First-principles data

r2SCAN gives a neutral Pt-on-Zr antisite (Pt_Zr) in tetragonal MgZr2Pt2 (space group No. 127) (supercell of 30 atoms) an average outward breathing displacement of the defect's nearest neighbours of 0.019 Å and a largest atomic shift in the host crystal of 0.388 Å.